{"compound": "antipolar Pbca phase of Hf0.5Zr0.5O2 with Ca and Nb substituted on 6.25% and 12.5% of the cation sites, respectively", "system": "zero stress, one Hf13Zr13Nb4Ca2O64 special quasirandom structure (SQS)", "method": "r2SCAN", "remark": "not checked against measurements", "total energy relative to the ferroelectric orthorhombic phase (Pca21) [meV per formula unit]": -10.8}